r2SCAN meta-GGA gives CsBaBiTeO6 (F-43m) a binding energy of a hydrogen-like donor of 3.02 meV, an orbital radius of a hydrogen-like donor of 56.0 Å and a static permittivity that screens a point charge of 43.2.
r2SCAN+rVV10 gives CaCdIn4Se4S4 (F-43m) a binding energy of a hydrogen-like donor of 11.6 meV, an orbital radius of a hydrogen-like donor of 46.9 Å and a static permittivity that screens a point charge of 13.2.
GGA-PBEsol predicts that NbSb3O8 (P-1) has a binding energy of a hydrogen-like donor of 3.0 meV, an orbital radius of a hydrogen-like donor of 48.0 Å, a binding energy of a hydrogen-like acceptor of 8.2 meV, an orbital radius of a hydrogen-like acceptor of 17.8 Å and a static permittivity that screens a point charge of 52.3.
r2SCAN+rVV10 predicts that Hg2CdS3 (Cmc21) has a binding energy of a hydrogen-like donor of 3.4 meV, an orbital radius of a hydrogen-like donor of 136.6 Å and a static permittivity that screens a point charge of 15.3.
r2SCAN meta-GGA gives Tl3Ga5O12 (Ia-3d) a binding energy of a hydrogen-like donor of 10.0 meV, an orbital radius of a hydrogen-like donor of 44.0 Å and a static permittivity that screens a point charge of 16.3.
r2SCAN+rVV10 gives Hg4Zn3BeSe8 (P-4) a binding energy of a hydrogen-like donor of 4.1 meV, an orbital radius of a hydrogen-like donor of 112.1 Å and a static permittivity that screens a point charge of 15.5.
r2SCAN meta-GGA predicts that La3Ga3Al2O12 (Ia-3d) has a binding energy of a hydrogen-like donor of 48.11 meV, an orbital radius of a hydrogen-like donor of 11.7 Å and a static permittivity that screens a point charge of 12.7.
r2SCAN+rVV10 gives Cd2Ga3As3Se2 (Imm2) a binding energy of a hydrogen-like donor of 5.4 meV, an orbital radius of a hydrogen-like donor of 108.5 Å and a static permittivity that screens a point charge of 12.4.
r2SCAN meta-GGA gives MgZnS2 (P3m1) a binding energy of a hydrogen-like donor of 16.8 meV, an orbital radius of a hydrogen-like donor of 30.0 Å and a static permittivity that screens a point charge of 14.3.
r2SCAN+rVV10 gives SnTe (tin telluride) (P6_3mc) a binding energy of a hydrogen-like donor of 10.3 meV, an orbital radius of a hydrogen-like donor of 16.1 Å and a static permittivity that screens a point charge of 41.6.
GGA-PBEsol predicts that Ca12Si3O16(OH)4 (P-4) has a binding energy of a hydrogen-like donor of 35.61 meV, an orbital radius of a hydrogen-like donor of 11.8 Å and a static permittivity that screens a point charge of 17.3.
r2SCAN+rVV10 predicts that RbCdCl3 (rubidium cadmium chloride) (Pnma) has a binding energy of a hydrogen-like donor of 108.29 meV, an orbital radius of a hydrogen-like donor of 8.6 Å and a static permittivity that screens a point charge of 8.6.
GGA-PBEsol predicts that SrMgCdP2 (P2_1/m) has a binding energy of a hydrogen-like donor of 38.8 meV, an orbital radius of a hydrogen-like donor of 10.2 Å and a static permittivity that screens a point charge of 16.6.
r2SCAN meta-GGA gives Cd3SnSF6 (P1) a binding energy of a hydrogen-like donor of 45.1 meV, an orbital radius of a hydrogen-like donor of 13.0 Å and a static permittivity that screens a point charge of 12.4.
r2SCAN meta-GGA gives alpha-strontium phosphate (R-3m) a binding energy of a hydrogen-like donor of 54.3 meV, an orbital radius of a hydrogen-like donor of 9.5 Å and a static permittivity that screens a point charge of 15.0.
r2SCAN meta-GGA predicts that PbO (lead(II) oxide) (P4/nmm) has a binding energy of a hydrogen-like donor of 35.8 meV, an orbital radius of a hydrogen-like donor of 14.8 Å and a static permittivity that screens a point charge of 13.6.
r2SCAN+rVV10 predicts that MgZnHfS4 (P4_122) has a binding energy of a hydrogen-like donor of 23.1 meV, an orbital radius of a hydrogen-like donor of 19.7 Å and a static permittivity that screens a point charge of 15.8.
r2SCAN+rVV10 gives AgBiS2 (Fd-3m) a binding energy of a hydrogen-like donor of 0.9 meV, an orbital radius of a hydrogen-like donor of 121.3 Å and a static permittivity that screens a point charge of 66.3.
r2SCAN meta-GGA gives wurtzite-derived cadmium germanium nitride a binding energy of a hydrogen-like donor of 17.1 meV, an orbital radius of a hydrogen-like donor of 37.0 Å and a static permittivity that screens a point charge of 11.4.
r2SCAN meta-GGA predicts that CsRb3InHf2ZrSbO12 (P3m1) has a binding energy of a hydrogen-like donor of 50.3 meV, an orbital radius of a hydrogen-like donor of 9.2 Å and a static permittivity that screens a point charge of 15.0.
r2SCAN+rVV10 predicts that Mg9Si2Te12 (P-31m) has a binding energy of a hydrogen-like donor of 18.0 meV, an orbital radius of a hydrogen-like donor of 24.3 Å and a static permittivity that screens a point charge of 16.4.
r2SCAN meta-GGA predicts that pyrite-type silica has a binding energy of a hydrogen-like donor of 31.19 meV, an orbital radius of a hydrogen-like donor of 16.0 Å and a static permittivity that screens a point charge of 14.4.
r2SCAN meta-GGA gives NaLaTi2O6 (sodium lanthanum titanate) (Pmn2_1) a binding energy of a hydrogen-like donor of 0.3 meV, an orbital radius of a hydrogen-like donor of 89.0 Å and a static permittivity that screens a point charge of 289.9.
r2SCAN meta-GGA predicts that LuMg2SbO6 (R-3) has a binding energy of a hydrogen-like donor of 62.75 meV, an orbital radius of a hydrogen-like donor of 10.4 Å and a static permittivity that screens a point charge of 11.1.
DFT-LDA predicts that hexagonal InGaO3 (P63/mmc) has a binding energy of a hydrogen-like donor of 23.5 meV, an orbital radius of a hydrogen-like donor of 25.7 Å and a static permittivity that screens a point charge of 11.9.
GGA-PBEsol predicts that B2Po2O7 (C2/m) has a binding energy of a hydrogen-like donor of 32.6 meV, an orbital radius of a hydrogen-like donor of 9.2 Å, a binding energy of a hydrogen-like acceptor of 26.6 meV, an orbital radius of a hydrogen-like acceptor of 11.6 Å and a static permittivity that screens a point charge of 23.3.
r2SCAN+rVV10 gives CuZn2AlSe4 (I-42m) a binding energy of a hydrogen-like donor of 23.3 meV, an orbital radius of a hydrogen-like donor of 33.6 Å and a static permittivity that screens a point charge of 9.2.
r2SCAN+rVV10 predicts that NaLi2As (Fm-3m) has a binding energy of a hydrogen-like donor of 23.9 meV, an orbital radius of a hydrogen-like donor of 20.6 Å and a static permittivity that screens a point charge of 14.4.
r2SCAN+rVV10 gives Y2Sn3Te6 (C2/m) a binding energy of a hydrogen-like donor of 12.0 meV, an orbital radius of a hydrogen-like donor of 16.5 Å and a static permittivity that screens a point charge of 34.6.
r2SCAN+rVV10 gives PbCdS2 (R-3m) a binding energy of a hydrogen-like donor of 1.2 meV, an orbital radius of a hydrogen-like donor of 102.5 Å and a static permittivity that screens a point charge of 57.7.
r2SCAN meta-GGA gives BaSrSiO4 (P2_12_12_1) a binding energy of a hydrogen-like donor of 66.26 meV, an orbital radius of a hydrogen-like donor of 8.6 Å and a static permittivity that screens a point charge of 13.1.
r2SCAN meta-GGA predicts that chalcopyrite zinc germanium nitride has a binding energy of a hydrogen-like donor of 26.2 meV, an orbital radius of a hydrogen-like donor of 26.9 Å and a static permittivity that screens a point charge of 10.2.